First-principles data

HSE06 predicts that BaCaGeS₄ (P2₁/m) (-3% [100] uniaxial strain, lateral dimensions fixed) has a computed E_gap of 3.56 eV.

HSE06 gives BaSrTe2 (P4/mmm) a computed E_gap of 2.38 eV.

GW (G0W0 from r2SCAN) gives Na₂ZnSnSe₄ (I4̄2m) (external pressure of 1 GPa) a computed E_gap of 2.85 eV.

LDA predicts that C10H14FeN4O12 (P-1) (at 8 GPa) (remark: doubtful: the gap is so narrow that the bands may be crossed or inverted) has a computed E_gap of 0.04 eV.

r2SCAN+D3(BJ) predicts that NbSn2SSe5 (P3m1) (at 1.5 GPa) has a computed E_gap of 0.00 eV.

HSE06 predicts that MoRuCo (P21/m) has a computed E_gap of 0.00 eV.

HSE06 predicts that La2Mo4O15 (P21/c) has a computed E_gap of 4.71 eV.

HSE06 gives Re₂GaC (P6̄m2) a computed E_gap of 0.00 eV.

As measured, InAs (cubic, F-43m) has a band gap of 0.35 eV (293 K). HSE06 predicts that InAs (Cmcm) has a computed E_gap of 0.00 eV.

LDA gives AgInOS (P2₁/c) a computed E_gap of 0.17 eV.

SCAN+rVV10 gives SrCu (R3̄m) (+0.75% equibiaxial strain in (0001)) a computed E_gap of 0.00 eV.

In experiments on Cu2HgGeS4 (high-temperature orthorhombic, Pmn21) at ambient pressure, the band gap is 1.6 eV. HSE06 gives wurtzstannite Cu₂HgGeS₄ (external pressure of 8 GPa) a computed E_gap of 1.58 eV.

HSE12s gives C6H12N3OP (R3m) (at 2 GPa) a computed E_gap of 5.63 eV.

HSE06 predicts that Ag₂SiO₃ (P2₁2₁2₁) (ε_[010] = +0.8%, uniaxial) has a computed E_gap of 2.07 eV.

HSE06 predicts that LuFeGe₂ (Cmcm) has a computed E_gap of 0.00 eV.

GLLB-SC gives K2NiF4-type Ca₂SiO₄ (I4/mmm) a computed E_gap of 8.06 eV.

HSE06 gives W₂MoVTe₈ (P3m1) (-1.5% equibiaxial strain in (0001)) a computed E_gap of 0.63 eV.

HSE06 predicts that Bi₂Ge₃O₉ (P6₃/m) (+1.5% equibiaxial strain in (0001)) has a computed E_gap of 4.54 eV.

PBEsol+DMFT gives Ti₂TaSiGe₅ (C2) a computed E_gap of 0.00 eV.

r2SCAN gives Sc₂In₃AlN₆ (P3m1) (+2.4% equibiaxial strain in (0001)) a computed E_gap of 1.57 eV.

B3LYP gives In₄TeS₃ (Pm) a computed E_gap of 2.02 eV.

As measured, HfS2 (hexagonal) has a band gap of 2.0 eV (indirect). r2SCAN+D3(BJ) gives HfS₂ (Fd3̄m) a computed E_gap of 0.88 eV.

PBEsol predicts that MnIr₄Al₅ (P4/mmm) has a computed E_gap of 0.00 eV.

mBJ predicts that Ga₂TaSbO₈ (Cmmm) has a computed E_gap of 3.49 eV.

r2SCAN0 gives B₆P₂AsSb₃ (P3m1) a computed E_gap of 1.50 eV.

PBEsol predicts that RbAlP (C2/m) (ε_[010] = -1.6%, uniaxial) has a computed E_gap of 0.73 eV.

BEEF-vdW predicts that Fe₄PtNi₅ (C2/m) has a computed E_gap of 0.00 eV.

HSE06 predicts that NbAu₄ (R3̄m) has a computed E_gap of 0.00 eV.

Experiment gives unstrained MoO3 (Pnma) an optical gap of 3.05 eV (approximate). HSE06 predicts that MoO₃ (Cmcm) (ε_[100] = -1%, uniaxial) has a computed E_gap of 1.10 eV.

HISS gives VMo₂Mn₆Si₃ (C2/m) a computed E_gap of 0.00 eV.

HSE06+D3(BJ) gives C₁₄H₁₀Br₄FeS₉ (P1̄) a computed E_gap of 0.63 eV.

revTPSS predicts that Sr4Zr4O11 (Amm2) has a computed E_gap of 0.22 eV.